scheelite-type HfSiO4 [I41/a]; PBE0; computed band gap: 7.51 eV; vs experimental value: HfSiO4 (amorphous): band gap 6.0 eV
BiIrTe [P2₁3]; DFT-r2SCAN; computed band gap: 0.66 eV
Ba₃Ga₅Si [P6̄m2]; DFT-r2SCAN; computed band gap: 0.00 eV
FOY [R3̄m], spin-restricted; HSE06+D3; computed band gap: 6.67 eV
MnO₃Tc [P1̄]; r2SCAN+U+rVV10; computed band gap: 1.05 eV
Ac₂MgS₄ [Pnma]; DFT-HSE06; computed band gap: 3.93 eV
F₆KNb [Fm3̄m]; DFT-PBE; computed band gap: 5.62 eV
chalcopyrite CuGaS₂; DFT-HSE06; computed band gap: 2.20 eV; vs experimental value: band gap 2.38 eV (chalcopyrite, 298 K)